First-principles data

With SOGGA11, we obtain for AuO in C2/c, no. 15 an average DOS within approximately ±0.4 eV of the Fermi level of 0.226 states/eV per atom. With DFT-r2SCAN, we obtain for a neutral Bi antisite on the Ga site (Bi_Ga) in BiGaIn6 in P4/mmm, no. 123 (32-atom cell, from the pure elements) (remark: doubtful) an E_f of 0.22 eV. With DFT (LDA), we obtain for the (010) surface of BaSnS3 in Pnma (7.9 Å film) an IP of 5.34 eV. With optPBE-vdW, we obtain for a Mn atom occupying a Ru lattice site (Mn_Ru) in CuRuTa in I4mm, no. 107 (1 in 9) an average DOS within approximately ±0.4 eV of the Fermi level of 0.489 states/eV per atom. With WC, we obtain for V6TeSe in Pm-3 an atomic volume of 13.8 A^3/atom. Calculations on a neutral In self-interstitial (In_i) in Al4In2P5Sb in P3m1, no. 156 (36-atom cell) with DFT-PBEsol (remark: doubtful) yield a total magnetic moment per cell of 0.333 μB and a highest spin moment of any atom of 0.009 μB. With optB88-vdW, we obtain for TiIrCo4 in F-43m an average DOS within approximately ±0.4 eV of the Fermi level of 1.299 states/eV per atom, a degree of spin polarisation around E_F of -49.89 % and a highest spin moment of any atom of 1.401 μB. With DFT-PBEsol, we obtain for TiCoCu in P4/nmm an average DOS within approximately ±0.4 eV of the Fermi level of 0.793 states/eV per atom, a degree of spin polarisation around E_F of -28.24 % and a highest spin moment of any atom of 0.604 μB. With DFT-HSE06, we obtain for the (001) surface of PbAl2TiO6 in C2/c (8.3 Å film) a surface formation energy of 1.02 J/m^2. With DFT-HSE06, we obtain for a neutral Cd-site vacancy (V_Cd) (site 2 of 8) in Cd2SSe in R3m, no. 160 (48-atom cell) (remark: doubtful) a theoretical largest spacing between adjacent energy levels near the Fermi level of 1.297 eV and a total magnetic moment per cell of 0.000 μB. With DFT-r2SCAN, we obtain for BiPt2Sb in P-6m2, no. 187 an a-axis length of 4.283 angstrom and a c-axis lattice parameter of 5.540 angstrom. With HISS, we obtain for the (001) scheelite VScO4 surface (5.3 Å film) an electron affinity of 4.21 eV.